Calculated properties

Q: What does revTPSS give for Sc2WC2N [P-3m1]?
A: The formation energy from the elements is -1.00 eV/atom.

Task: estimate the r2SCAN+rVV10 result for NbTaTe6 [Amm2].
Answer: mass per unit volume 8.04 g cm⁻³, formation energy with respect to competing phases 20 meV atom⁻¹, energy of cohesion 4.15 eV/atom and DOS at the Fermi level 0.42 per eV per atom

Task: estimate the r2SCAN+rVV10 result for BiTl [P63/mmc].
Answer: magnetization M 0.00 Bohr magnetons per atom

Q: What does r2SCAN give for K8Al2O7 [Pa-3]?
A: The bulk modulus B_0 is 45 GPa.

Task: estimate the r2SCAN+rVV10 result for InSbOS2 [Pnma].
Answer: formation energy from the elements -0.81 eV/atom

Q: What does HSE06 give for beryllium selenide (BeSe) [P63mc]?
A: The theoretical bandgap energy is 3.90 eV.
As measured, BeSe (F-43m) has a band gap of 4.2 eV.

Q: What does r2SCAN+rVV10 give for Tb2MnVO8 [I-4m2]?
A: The volume per atom is 13.2 A^3/atom.

Q: What does HSE06 give for NbTiHgLiO6 [Pc]?
A: The formation energy from the elements is -2.26 eV/atom.

Q: What does r2SCAN give for Ga5Nd3O12 garnet?
A: The formation energy from the elements is -2.74 eV/atom.

Q: What does r2SCAN give for LaB3O6 [Pca21]?
A: The bulk modulus B_0 is 160 GPa.

Task: estimate the a fit to the RPA's screening (on r2SCAN's bands) result for InGeSiAs [Pmn21].
Answer: reciprocal screening length 1.18 Å⁻¹

Task: estimate the r2SCAN+rVV10 with independent particles and HSE06's gap, where absorption reaches 1 per μm result for Cd3Cs4Te7 [Cm] (remark: by direct transitions alone, 0.09 eV above the indirect gap).
Answer: photon energy at which the absorption coefficient reaches 1 μm⁻¹ 1.08 eV